First-principles data

Compound  Symmetry  System  Functional  Remark  Result
UNi2P2O10  P-1  -  hybrid DFT (HSE06)  -  calculated band gap 3.73 eV
HfZrMo4O16  C2  +1% biaxial strain in the (001) plane, other dimensions held  GW (G₀W₀@r2SCAN)  -  calculated band gap 4.54 eV
sodium silver bismuth sulfide Na₂AgBiS₄  P4̄2c, No. 112  P4̄ configuration, 67% heteroatomic pairs  GAM  doubtful: the gap is so narrow that the bands may be inverted  hole mass (harmonic mean over directions) 2.171 m_e
Pd₂CuAl₄ intermetallic  R3̄m, No. 166  -  SevenNet-0 (machine-learned potential)  without LO-TO splitting  highest zone-center phonon frequency 288 cm⁻¹
barium molybdenum selenide BaMoSe₃  P6₃/mmc, No. 194  -  DFT (r2SCAN)  -  lattice constant a 7.087 Å; lattice constant c 6.044 Å; density 5.940 g/cm³; mean distance to the nearest neighbour 2.768 Å; shortest distance from Se to its first shell of neighbours 2.574 Å; longest distance from Se to its first shell of neighbours 2.574 Å
ZrMnZn₃Hg intermetallic  R3m, No. 160  -  hybrid DFT (HSE06)  -  density of states within about 0.2 eV of the Fermi level 0.433 states/eV per atom; spin polarisation near the Fermi level -22.52 %; largest spin moment on one atom 4.011 μB
iron indium oxide FeInO₄  P2₁/c, No. 14  -  DFT-PBEsol  -  volume 10.7 Å³ per atom
In3BAs4  Cm  -  DFT (r2SCAN)  -  elastic Debye temperature 269.1 K